At the r2SCAN on HSE06 geometries level, an Au_Si center in β-Si3N4 [P6_3/m, No. 176] (charge +1, spin 1, about C1 symmetry, nucleus: N with 3 Si at 1.76 to 1.77 Å, 2.5 Å from the atom with the most spin) (remark: in a test radical the isotropic part was over 25% off the all-electron value) shows an isotropic hyperfine parameter A_iso of ¹⁴N of 8.51 MHz and an axial part b of the ¹⁴N hyperfine interaction (A∥ = a_iso + 2b) of 5.58 MHz. At the DD-PBE0 on HSE06 geometries level, N on Al's site in wurtzite AlN [P63mc] (charge -1, spin 1/2, about Cs symmetry, nucleus: N with 4 Al at 1.80 to 2.22 Å, 2.7 Å from the atom with the most spin) shows an isotropic hyperfine parameter A_iso of ¹⁴N of 2.55 MHz, an axial part b of the ¹⁴N hyperfine interaction (A∥ = a_iso + 2b) of 1.46 MHz, a ¹⁴N nuclear quadrupole coupling constant of -0.44 MHz and an integrated spin magnetization in the atom's Voronoi volume of 0.023 electrons. At the r2SCAN on HSE06 geometries level, the (Fe_Ga + V_N) complex in GaN (charge +3, spin 5/2, about C3v symmetry, nucleus: N with 1 Fe at 1.90 Å and 3 Ga at 1.94 to 2.00 Å, 1.9 Å from the atom with the most spin, mean of 3 alike) (remark: in a test radical the isotropic part was over 25% off the all-electron value) shows an isotropic hyperfine parameter A_iso of ¹⁴N of 5.09 MHz and an axial part b of the ¹⁴N hyperfine interaction (A∥ = a_iso + 2b) of 0.72 MHz. At the DD-PBE0 on HSE06 geometries level, a B_Si center in sinoite (Si2N2O) (charge 0, spin 1/2, about C1 symmetry, nucleus: N with 3 Si at 1.71 to 1.75 Å, 2.83 Å from the atom with the most spin) shows an isotropic hyperfine parameter A_iso of ¹⁴N of 3.67 MHz, an axial part b of the ¹⁴N hyperfine interaction (A∥ = a_iso + 2b) of 1.68 MHz, a ¹⁴N nuclear quadrupole coupling constant of -2.22 MHz and an integrated spin magnetization in the atom's Voronoi volume of 0.028 electrons.